Simulation summary

At the DFT-HSE06 level, an added Cl atom (bonded to 1 Ge at 2.11 Å; 0.9 Å into the amorphous HfO2 from the interface) at a Ge dangling bond (backed by two Ge and one O) with added Cl (charge 0; 0.1 Å into the amorphous HfO2 from the interface) in a stack of HfO2 on Ge(001) (remark: one small model of the interface) shows an intrinsic-atomic-orbital (IAO) charge of Cl (ground state) of -0.16 e.